compound	symmetry	case	functional	remark	substitution energy E_sub [eV]
AlPd₉Zr₂	P4/mmm, No. 123	Ta_Zr, sublattice concentration 1/4	PET-OMAD-S (machine-learned potential)	-	1.3
Sc₄PSe₂S	P2/m, No. 10	Cl_S, sublattice concentration 1/4	MACE-MPA-0 (machine-learned potential)	-	1.3
Cu₂SiTe₄	P-42m, No. 111	Ag_Cu, sublattice concentration 1/8	r²SCAN+SOC	doubtful: it includes the strain energy of another functional's geometry	0.2
ordered GaAs₀.₇₅Sb₀.₂₅	Cm, No. 8	Bi_Sb (site 2 of 2), sublattice concentration 1/6	MS-PBEl	doubtful: it includes the strain energy of another functional's geometry	0.5
BiPd₂Te₃	P-3m1, No. 164	Se_Te, sublattice concentration 1/18	DFT (PBEsol)	-	0.1
Ti2InN	P63/mmc	Br substituting for N, 1 in 8	MACE-MPA-0 (machine-learned potential)	-	5.7
MoN (molybdenum mononitride)	P6₃/mmc, No. 194	As_Mo (site 1 of 2), sublattice concentration 1/16	DFT (PBEsol)	-	3.5
PbCa₂Br₆	-	Se_Br (next to 1 Ca and 2 Pb) in a sheet, sublattice concentration 1/18	r²SCAN+rVV10	doubtful: it includes the strain energy of another functional's geometry	2.6
Ba2SrCa	Cm	Zr substituting for Ca, 1 in 9	PET-OMat-S (machine-learned potential)	-	2.1
CuInTe2	I-42d	Sc substituting for Cu, 1 in 8	hybrid DFT (HSE06)	doubtful: it includes the strain energy of another functional's geometry	0.2
kesterite Cu2ZnGeS4	I-4	Pd substituting for Zn, 1 in 5	DFT (r2SCAN)	-	2.0
Zr₆B₂CS₃	P-1, No. 2	Se_S (site 1 of 2), sublattice concentration 1/9	hybrid DFT (HSE06)	-	0.7